First-principles data

tetragonal Au<sub>2</sub>NaP [I4<sub>1</sub>/amd] was studied in DFT-r2SCAN, where its optical dielectric constant equals 9.76.
Within r2SCAN+rVV10, K2ZnPb [Cmcm] is found to have a mass density of 4.12 g/cm^3, an energy above the lowest-energy combination of other phases of 12 meV/atom and a cohesive energy of the solid of 1.85 eV/atom.
Within DFT-HSE06, CuAlGeSe4 [I-4] is found to have a calculated energy gap of 2.02 eV. Experiment gives CuAlGeSe4 (tetragonal) a band gap of 2.25 eV.
K2CdGe2F12 [R3m] was studied in DFT-HSE06, where its calculated energy gap equals 6.66 eV.
Within DFT-HSE06, 2H delafossite CuYO<sub>2</sub> is found to have a mean atomic volume of 15.3 Å^3/atom.
TiIn3 [I4/mmm] was studied in DFT-r2SCAN, where its formation energy equals -0.13 eV/atom.
Within DFT-HSE06, Ba4Sb2O [I4mm] is found to have a calculated lowest direct bandgap of 1.17 eV.
monoclinic ZrPO<sub>3</sub>N [Cc] was studied in r2SCAN+D4, where its mass density equals 4.70 g/cm^3.
MgTaNbO6 [P21/c] was studied in DFT-r2SCAN, where its mean atomic volume equals 11.3 Å^3/atom.
orthorhombic Ag<sub>2</sub>S (silver sulfide) [Cmcm] was studied in r2SCAN+rVV10, where its magnetic moment equals 0.00 μB/atom.
Within r2SCAN+rVV10, rhombohedral PdCs<sub>2</sub>I<sub>3</sub>Cl<sub>3</sub> [R3m] is found to have a magnetic moment of 0.00 μB/atom.
Within r2SCAN+rVV10, tetragonal Al<sub>2</sub>Pt<sub>2</sub>Sr [P4/nmm] is found to have a magnetic moment of 0.00 μB/atom.
Ba3SnN [Pm-3m] was studied in DFT-r2SCAN, where its charge-current spin polarization P<sub>j</sub> (majority spin positive) equals 0.0 %, its minimum plasma frequency over all directions equals 2.86 eV, its maximum plasma frequency over all directions equals 2.86 eV, its resistivity–mean free path product equals 18.9 10⁻¹⁶ Ω m², its resistivity times electron mean free path along the axis where the product is smallest equals 18.9 10⁻¹⁶ Ω m² and its resistivity times electron mean free path along the axis where the product is largest equals 18.9 10⁻¹⁶ Ω m².
trigonal GaSbCl [P-3m1] was studied in DFT-HSE06, where its calculated lowest direct bandgap equals 0.97 eV.
Within DFT-HSE06, triclinic LiNa<sub>5</sub>B<sub>2</sub>P<sub>4</sub> [P-1] is found to have a calculated energy gap of 2.86 eV.
cubic (NF<sub>4</sub>)(BF<sub>4</sub>) (tetrafluoroammonium tetrafluoroborate) [P-43m] was studied in the Bethe-Salpeter equation for an X-ray absorption spectrum (on r2SCAN's bands), where its BSE absorption cross-section at the first N K-edge peak equals 29.945 Mb.
tetragonal AlNaSiS<sub>4</sub> [I-4] was studied in DFT-r2SCAN, where its calculated energy gap equals 4.19 eV.
trigonal Sb<sub>2</sub>Te<sub>3</sub> (antimony telluride) [P-3m1] was studied in r2SCAN+D4, where its mass density equals 6.18 g/cm^3 and its energy above the lowest-energy combination of other phases equals -32 meV/atom. When Sb2Te3 (rhombohedral, R-3m) is measured, the density is 6.5 g/cm³.
rhombohedral Pb<sub>2</sub>BrCl<sub>3</sub> [R3m] was studied in r2SCAN+rVV10, harmonic, where its lowest zone-centre optical mode frequency calculated with r2SCAN (negative if imaginary) equals 31 cm-1, its highest zone-centre mode frequency from r²SCAN, neglecting LO–TO splitting equals 176 cm-1, its minimum r2SCAN phonon frequency at cell-doubling zone-boundary points (negative if imaginary) equals 16 cm-1, its largest-magnitude imaginary frequency in the r2SCAN phonon spectrum (shown as negative, 0 if none) equals 0 cm-1, its maximum phonon frequency (r2SCAN) equals 200 cm-1 and its r2SCAN phonon frequency averaged over all modes equals 100 cm-1.
Within phonons alone in r2SCAN, at 300 K, tetragonal PtSr<sub>2</sub>H<sub>4</sub> [I4/mmm] is found to have a r2SCAN electron mean free path at 300 K of 10.7 nm.
hexagonal Cu<sub>3</sub>K<sub>2</sub>Se<sub>3</sub> [P-62m] was studied in DFT-r2SCAN, where its magnetic moment equals 0.00 μB/atom.
orthorhombic ThTeS [Pnma] was studied in DFT-HSE06, where its calculated energy gap equals 0.71 eV.
LiBiF4 [I41/a] was studied in DFT-r2SCAN, where its calculated lowest direct bandgap equals 5.63 eV.
Within PBEsol, from the optical spectrum, orthorhombic Cd<sub>2</sub>PdSr [Cmcm] (wavelength: 532, thickness: 10) is found to have a Drude plasma energy ħω_p of 4.61 eV.
Within PBEsol with the coupling to phonons, ThCr2Si2-type Rh<sub>2</sub>BaAs<sub>2</sub> is found to have a Sommerfeld coefficient of 10.76 mJ/(mol K²).
orthorhombic BC<sub>2</sub>N [Amm2] was studied in DFT-HSE06, where its calculated lowest direct bandgap equals 1.82 eV.
rhombohedral Zr<sub>2</sub>CS (zirconium carbosulfide) [R-3m] was studied in DFT-r2SCAN, where its formation energy equals -1.48 eV/atom.
Li2Au [Fm-3m] was studied in DFT-r2SCAN, where its energy width ΔE of the transparent range above the lowest plasmon resonance equals 0.16 eV, its photon-energy span of the hyperbolic band equals 0.00 eV, its chroma equals 29, its L* equals 88, its CIELAB a* equals -7 and its CIELAB yellow-blue coordinate b* equals 28.
Within r2SCAN+rVV10, perovskite-type rubidium niobate [Amm2] is found to have a magnetic moment of 0.00 μB/atom.
Within DFT-r2SCAN, C2H [P-3m1] is found to have an inverse absorption coefficient α⁻¹ at 30.4 nm from time-dependent density functional theory of 28.2 nm, an inverse absorption coefficient α⁻¹ at 58.4 nm from time-dependent density functional theory of 6.1 nm, a TD-DFT reflectivity R at λ = 30.4 nm of 1.96 % and a TD-DFT reflectivity R at λ = 58.4 nm of 26.5 %.
Within DFT-PBEsol, tetragonal Ag<sub>2</sub>Tl<sub>3</sub>Te<sub>6</sub> [I4/mmm] is found to have a mean atomic volume of 30.4 Å^3/atom.
ZrIrH6 [F-43m] was studied in DFT-r2SCAN, where its mass density equals 6.90 g/cm^3, its cohesive energy of the solid equals 3.64 eV/atom and its density of states at the Fermi level equals 0.368 per eV per atom.